C (space group No. 227) (sheared along [100] on (001), cell otherwise free to relax) was studied in r²SCAN (remark: on a k-mesh that may miss the band edges), where its calculated band gap at 17.5% shear strain equals 1.42 eV, its calculated band gap at 21% shear strain equals 0.81 eV, its calculated band gap at 24.5% shear strain equals 0.25 eV and its calculated band gap at 28% shear strain equals 0.00 eV.
the Σ5 (310)[001] symmetric tilt grain boundary in rock-salt MgO was studied in HSE (remark: from thin grains and few k-points, so it can be tenths of an eV off), where its calculated bandgap equals 5.11 eV, its highest occupied level relative to the bulk VBM equals 0.01 eV and its lowest unoccupied level minus the bulk CBM equals -1.43 eV.
Within HSE, the Σ99 (557)[1-10] symmetric tilt grain boundary in diamond-cubic Ge (remark: from thin grains and few k-points, so it can be tenths of an eV off; a lower structure may exist; may depend on the cell's size) is found to have a calculated bandgap of 0.85 eV, a highest occupied level relative to the bulk VBM of -0.19 eV and a lowest unoccupied level minus the bulk CBM of -0.06 eV.
Within r²SCAN, decohesion at a (111) layer of beryllium atoms substituting for silicon in Si (space group No. 227) (Γ_Be = 1.95 nm⁻² (1 per 4 primitive 2D cells), cell charge q = 0, cleaved between atomic planes spaced by 2.36 Å) (remark: on a k-mesh that may miss the band edges) is found to have a calculated band gap of the widely separated, unrelaxed cleaved halves of 0.00 eV.
the (-212) twin boundary of monoclinic HfO2 was studied in HSE (remark: from thin grains and few k-points, so it can be tenths of an eV off; the two grains' band edges are offset, which narrows the gap; may depend on the cell's size), where its calculated bandgap equals 5.44 eV, its highest occupied level relative to the bulk VBM equals 0.05 eV and its lowest unoccupied level minus the bulk CBM equals 0.02 eV.
the (201)[010] STGB in rutile SnO2 was studied in GGA-PBEsol (remark: from thin grains and few k-points, so it can be tenths of an eV off; the two grains' band edges are offset, which narrows the gap; may depend on the cell's size), where its calculated bandgap equals 0.78 eV.
A periodically ordered alloy containing 1 Fe_Ga per 8 Ga lattice sites in GaN (space group No. 186) (wurtzite phase, neutral Ga7FeN8 cell with P3m1 symmetry, under uniaxial tensile stress in the [0001] direction) was studied in HSE06 on r2SCAN geometries (remark: on a coarse k-mesh that may miss the band edges), where its E_LUMO − E_HOMO at the r²SCAN σ_max (0 in case of carrier doping by the impurity) equals 1.46 eV.
the (-201) twinning boundary in the β polymorph of Ga2O3 was studied in r²SCAN (remark: from thin grains and few k-points, so it can be tenths of an eV off), where its calculated bandgap equals 2.91 eV.
SiC (space group No. 216) (tensile loading in the [110] direction, uniaxial stress state) was studied in HSE06 on r2SCAN geometries (remark: on a coarse k-mesh that may miss the band edges), where its Eg at the highest stress reached with r2SCAN equals 0.00 eV.
Within HSE06 on r2SCAN geometries, InAs (space group F-43m) (in tension along [100], other stresses relaxed) (remark: on a coarse k-mesh that may miss the band edges) is found to have an Eg at the highest stress reached with r2SCAN of 0.00 eV.
Within HSE06 on r2SCAN geometries, a periodically ordered alloy containing 1 Ga_Al per 2 Al lattice sites in AlN (space group No. 186) (B4 (wurtzite) lattice, electrically neutral P3m1 cell of AlGaN2, layered ordering with all-Ga (0001) planes, [-12-10] shear deformation on (10-10), all other stresses held at zero) (remark: on a coarse k-mesh that may miss the band edges) is found to have an E_LUMO − E_HOMO at the r²SCAN σ_max (0 in case of carrier doping by the impurity) of 3.35 eV.
Within HSE, the (-121) twin boundary of monoclinic ZrO2 (remark: from thin grains and few k-points, so it can be tenths of an eV off; the two grains' band edges are offset, which narrows the gap; a lower structure may exist) is found to have a calculated bandgap of 5.06 eV, a highest occupied level relative to the bulk VBM of 0.00 eV and a lowest unoccupied level minus the bulk CBM of 0.18 eV.
Within HSE, the (221)[1-10] STGB in rutile TiO2 (remark: from thin grains and few k-points, so it can be tenths of an eV off; the two grains' band edges are offset, which narrows the gap; may depend on the cell's size) is found to have a calculated bandgap of 3.45 eV, a highest occupied level relative to the bulk VBM of -0.21 eV and a lowest unoccupied level minus the bulk CBM of 0.09 eV.
Within HSE06 on r2SCAN geometries, GaP (space group No. 216) (tensile loading in the [111] direction, uniaxial stress state) (remark: on a coarse k-mesh that may miss the band edges) is found to have an Eg at the highest stress reached with r2SCAN of 0.93 eV.
Within r²SCAN, (110) cleavage with H occupying interstitial sites on the fracture plane in InP (space group No. 216) (H sheet density 8.11 nm⁻² (2 per primitive in-plane cell), no net charge, cleaved between atomic layers 2.09 Å apart, mixed In/P termination on each side) (remark: the guests' form in the crystal is probably only metastable; on a k-mesh that may miss the band edges) is found to have a calculated band gap at a rigid opening of 0.25 Å of 0.86 eV, a calculated band gap at a rigid opening of 0.45 Å of 0.77 eV, a calculated band gap at a rigid opening of 0.65 Å of 0.71 eV, a calculated band gap at a rigid opening of 0.9 Å of 0.63 eV, a calculated band gap at a rigid opening of 1.4 Å of 0.50 eV and a calculated band gap at a rigid opening of 2.2 Å of 0.45 eV.
CaF2 (space group No. 225) (fluorite structure, uniaxial tension along [111], all other stress components relaxed) was studied in r²SCAN (remark: past the first instability in r2SCAN; on a coarse k-mesh that may miss the band edges), where its Eg at the highest stress reached with r2SCAN equals 7.85 eV.